First-principles data

We ran r2SCAN+rVV10 on Rb3Ce2PaS6 (space group C2/m) and found that its Fermi-level DOS including spin-orbit effects is 0.67 per eV per atom.
We ran r²SCAN on NaZnSb (space group P4/nmm) and found that its Fermi-level DOS including spin-orbit effects is 0.08 per eV per atom.
We ran r2SCAN+rVV10 on TaNbSe3 (space group Ama2) and found that its Fermi-level DOS including spin-orbit effects is 0.23 per eV per atom.
When TiTaMoMn (space group F-43m) is calculated with r²SCAN, the Fermi-level DOS including spin-orbit effects is 0.91 per eV per atom.
We ran r²SCAN on Y5Au4Ga (space group P4/mmm) and found that its Fermi-level DOS including spin-orbit effects is 0.52 per eV per atom.
When WAl3 (space group C2/m) is calculated with r²SCAN, the Fermi-level DOS including spin-orbit effects is 0.04 per eV per atom and the cohesive energy with SOC is 4.78 eV/atom.
We ran r²SCAN on Ti2BiSe (space group P21/c) and found that its Fermi-level DOS including spin-orbit effects is 0.26 per eV per atom.
We ran r²SCAN on Ba6PdAgAu2 (space group R3) and found that its Fermi-level DOS including spin-orbit effects is 0.66 per eV per atom.
When LaPdSn3 (space group Pmn21) is calculated with r²SCAN, the Fermi-level DOS including spin-orbit effects is 0.25 per eV per atom.
We ran r²SCAN on Ba6PtAu2O (space group P21/c) and found that its Fermi-level DOS including spin-orbit effects is 0.58 per eV per atom.
We ran r2SCAN+rVV10 on NaPu5Br12 (space group C2/m) and found that its Fermi-level DOS including spin-orbit effects is 0.76 per eV per atom.
We ran r2SCAN+rVV10 on Ho5PdSb2 (space group Pnma) (remark: 4f levels left out) and found that its Fermi-level DOS including spin-orbit effects is 0.58 per eV per atom.
We ran r²SCAN on La7Pt16 (space group I-42m) and found that its Fermi-level DOS including spin-orbit effects is 0.60 per eV per atom and its cohesive energy with SOC is 5.87 eV/atom.
We ran r²SCAN on Ba2Rh4Sb3As (space group P-4m2) and found that its Fermi-level DOS including spin-orbit effects is 0.53 per eV per atom.
We ran r²SCAN on SrPtP (space group P-6m2) and found that its Fermi-level DOS including spin-orbit effects is 0.44 per eV per atom.
We ran r²SCAN on Ta3CAs (space group Cmcm) and found that its Fermi-level DOS including spin-orbit effects is 0.40 per eV per atom.